Calculated properties

Compound; Space group; System; Theory; Thermopower at 600 K for a doping level of 1e+18 cm⁻³ [μV K⁻¹]; Thermopower at 600 K for a doping level of 1e+19 cm⁻³ [μV K⁻¹]; Thermopower at 600 K for a doping level of 1e+20 cm⁻³ [μV K⁻¹]
BiSiTe3; R-3; conduction electrons; HSE06 + SOC; -366; -218; -110